Simulation summary

When Hg1 Mg2 O3 (R-3m) is calculated with r²SCAN, the density is 6.981 g/cm³, the mean distance to the nearest neighbour is 2.041 Å, the lattice constant a is 3.108 Å, the lattice constant c is 25.35 Å and the mean distance from the Mg site to its 6 nearest neighbours is 2.119 Å. We ran HSE06+D3(BJ) on Re1 S3 Ta1 Te1 (P3m1) and found that its bulk modulus is 69 GPa. When Br6 Cs1 Nb1 (R-3m) is calculated with SCAN+rVV10, the volume is 36.6 Å³ per atom. We ran r²SCAN on Mg1 Se6 Zn5 (Cm) and found that its mean electronic relative permittivity is 5.958 and its long-wavelength refractive index (mean over directions) is 2.441. We ran r²SCAN+D3(BJ)+SOC on ordered Cd0.4Hg0.2Zn0.4S (R3m) and found that its volume is 22.7 Å³ per atom. We ran r²SCAN on Ag2 Cd1 Se1 Si1 Te3 (Cm) and found that its calculated smallest direct gap is 0.646 eV. When Ga1 In1 S2 Se1 (Cmc2_1) (-1.5% uniaxial strain along [010]) is calculated with rVV10, the energy relative to the unstrained cell is 0.662 meV/atom and the uniaxial stress, positive in tension is -0.595 GPa. We ran r²SCAN on Se1 Te1 Zr1 (F-43m) and found that its bulk modulus is 34 GPa. When Ca1 In1 Li1 Sc1 (F-43m) is calculated with HSE06, the elastic constant C44 is 41.10 GPa, the Poisson's ratio (Hill average) is 0.212, the longitudinal speed of sound in a polycrystal is 4.887 km/s, the transverse speed of sound in a polycrystal is 2.953 km/s and the elastic Debye temperature is 333.3 K. When Al2 B2 Ga1 N5 (Imm2) is calculated with LDA (remark: doubtful: it includes the strain energy of another functional's geometry), the energy of formation is -1.19 eV per atom. When Hg1 Pb1 S3 Se1 Sn2 (Pm) is calculated with PET-OMAD-S (machine-learned potential), the bulk modulus is 52 GPa. When Al1 Li1 Se2 (P-3m1) is calculated with LDA, the energy of formation is -1.08 eV per atom.